Mo2SSe3 [Cm], sheet, 3 layers; optB88-vdW; electron effective mass: 0.60 m_e
W2SSe3 [P2/m], sheet, 1 layer; PBE+D3(BJ); electron effective mass: 0.48 m_e
AgAsO2 [C2], (001) surface, 12.6 Å film; WC; electron affinity: 2.9 eV
ZnSnAs2 [P3m1], neutral Zn interstitial, 36-atom cell; PBE (remark: doubtful); net spin moment of the cell: 0.228 μB; largest spin moment on one atom: 0.026 μB
α-quartz GeO2 [P3221], (0001) surface, 5.7 Å film; PBE0@PBE; electron affinity: 5.5 eV
tetragonal AlCu(110) slab [P4/mmm], 10.0 Å thin film; SevenNet-l3i5 (machine-learned potential); surface energy: 1.2 J/m2
trigonal In₂PSb [P3m1]; PBEsol (remark: without LO-TO splitting); highest zone-center phonon: 292 cm-1
B2 MgAu [Pm-3m], neutral Mg-on-Au antisite, 32-atom cell; r²SCAN; mean outward shift of the defect site's first shell of neighbours: 0.110 Å; largest shift of a host atom: 0.155 Å